## LaAg3Sb2 in P-3m1, (10-10) surface, 16.0 Å film
mBEEF results
remark: doubtful: it includes the strain energy of another functional's geometry
surface formation energy: 0.68 J/m2

## Mn₃Co₂IrSi₆ in C2/m
DFT (LDA) results
remark: doubtful: it includes the strain energy of another functional's geometry
formation energy: -0.55 eV atom⁻¹

## In₂GaAlO₆ in P1
PBE0@PBE results
calculated largest energy gap near the Fermi level: 4.116 eV
calculated energy of the lowest unoccupied state relative to the highest occupied state: 4.116 eV

## MgNi₂IrO₆ in R3, neutral interstitial Ar, 40 atoms per supercell
DFT-r2SCAN results
remark: doubtful
calculated energy of the lowest unoccupied state relative to the highest occupied state: 0.000 eV

## MoRh₆Sn in P4/mmm
BEEF-vdW results
DOS near E_F (about ±0.4 eV): 0.748 states/eV per atom

## GaSeS in P1, neutral Ga vacancy (next to 2 S and 2 Se), 36-atom cell, from the pure elements
DFT-PBEsol results
defect formation energy: 2.29 eV

## Ba2TaO4 in I4/mmm, (001) surface, 6.6 Å film
DFT-HSE06 results
remark: doubtful: it includes the strain energy of another functional's geometry
surface formation energy: 0.27 J/m2

## RuTlF₆ in R3̄, Co atom occupying a Ru lattice site, 1 of 4 replaced
RS-DDH results
calculated energy of the lowest unoccupied state relative to the highest occupied state: 2.041 eV
total magnetic moment per cell: 11 μB
largest atomic spin magnetic moment: 1.927 μB

## H4MnO2Br2 in C2/m, Te substituting for Br, 1 in 8
DD-RSH-CAM results
remark: not the ground state; doubtful
calculated largest energy gap near the Fermi level: 2.698 eV
calculated energy of the lowest unoccupied state relative to the highest occupied state: 2.217 eV
total magnetic moment per cell: 19 μB
largest atomic spin magnetic moment: 4.685 μB

## La₂Ir₃ZnGe₄ in C222, neutral vacant Ir site (5-fold site), 30-atom supercell, referenced to the pure elements
PET-OMat-S (machine-learned potential) results
defect formation energy: 1.20 eV

## Sc4CSeS2 in I4/mmm
DFT-r2SCAN results
DOS near E_F (about ±0.4 eV): 0.361 states/eV per atom
modulus of rigidity (Hill average): 75.28 GPa
VRH-averaged elastic modulus E: 182.4 GPa
elastic modulus C11: 251.7 GPa
elastic modulus C12: 34.52 GPa
elastic modulus C13: 38.44 GPa

## MnGa₄ in R3̄m, As atom occupying a Mn lattice site, 1 of 6 replaced
PBEsol+DMFT results
largest paramagnetic-state d-shell local moment at long times: 0.505 μB
largest instantaneous d-electron local moment: 2.036 μB

## CdZn₅O₆ in C2/m, neutral vacant Zn site (site 3 of 3), 24 atoms per supercell
DFT-HSE06 results
calculated largest energy gap near the Fermi level: 1.841 eV
calculated energy of the lowest unoccupied state relative to the highest occupied state: 0.000 eV
total magnetic moment per cell: 2 μB
largest atomic spin magnetic moment: 0.182 μB

## Ca₂Cd₂P₃ in C2/m
PET-OMAD-S (machine-learned potential) results
formation energy: -0.73 eV atom⁻¹

## Y₄Pd₃Cu in Pmm2, La atom occupying an Y lattice site (next to 7 Pd), 1 of 16 replaced
DFT-r2SCAN results
substitution energy: 0.25 eV

## Hf2PtSe4Te2 in Cm
HISS results
calculated energy gap: 0.99 eV

## CrPd₁₂Bi₃ in P4/mmm, neutral Pd-on-Bi antisite defect (site 2 of 2), 32-atom supercell, referenced to the pure elements
DFT-PBEsol results
defect formation energy: 0.82 eV

## InGaPSb in I2₁2₁2₁, neutral Ga-on-Sb antisite defect, 32-atom supercell, referenced to the pure elements
DFT-r2SCAN results
defect formation energy: 1.57 eV

## Ca₂AuGe₂ in C2/m
r²SCAN+SOC results
remark: doubtful: it includes the strain energy of another functional's geometry
formation energy: -0.78 eV atom⁻¹

## Fe₂Co₃Pt₂ in C2/m
DFT (LDA) results
remark: doubtful: it includes the strain energy of another functional's geometry
formation energy: -0.01 eV atom⁻¹

## Ba₂PdCuP₂ in P6̄m2
DFT-PBEsol results
atomic volume: 23.0 Å³/atom

## ordered Si₀.₇₅Ge₀.₂₅S in C2
HSE06+D3 results
calculated energy gap: 0.98 eV

## TiAuIn in Cmcm
DFT-r2SCAN results
B_0: 127 GPa

## In₃Al₅PAs₇ in R3m
DFT-HSE06 results
calculated largest energy gap near the Fermi level: 1.413 eV
calculated energy of the lowest unoccupied state relative to the highest occupied state: 1.413 eV

## Cu₃VS₄ in I4̄2m
DFT-r2SCAN results
length of lattice vector a: 5.239 Å
c-axis length: 10.33 Å

## Pt4AgCu5, (101) film, about 8 Å thick ({501} on the underlying tetragonal axes), with Ni for the outermost Cu
DFT-PBEsol results
mean nearest-neighbour distance: 2.513 Å
distance between the outermost atomic planes: 7.601 Å
distance from a substituted site to the nearest host atom in the film: 2.369 Å

## Mg2B in P-3m1
PET-OMat-S (machine-learned potential) results
elastic modulus C44: 21.70 GPa
ν (Hill average): 0.220
polycrystalline longitudinal sound velocity: 7.514 km/s
aggregate shear-wave velocity V_S: 4.501 km/s
θ_D^el: 589.8 K

## CaMg2Pd9 in P4/mmm
DFT (LDA) results
DOS near E_F (about ±0.4 eV): 0.843 states/eV per atom

## HfTe in P6̄m2, (112̄0) surface plane, 5.5-Å-thick slab
DFT-HSE06 results
DOS near E_F (about ±0.2 eV): 0.528 states/eV per atom

## KYO₂ in P6₃/mmc, (112̄0) surface plane, 6.9-Å-thick slab
DFT-HSE06 results
mean nearest-neighbour distance: 2.257 Å
film thickness measured between the outermost atomic centers: 6.601 Å
shortest interatomic distance: 2.103 Å

## Sc₂ZrGa₉ in P4/mmm, neutral Zr-on-Sc antisite defect, 24-atom supercell, referenced to the pure elements
DFT-HSE06 results
remark: doubtful: it includes the strain energy of another functional's geometry
defect formation energy: 0.04 eV

## CdHg₄STe₄ in Imm2, (100) surface plane, 6.8-Å-thick slab
DFT-PBEsol results
surface formation energy: 0.22 J/m2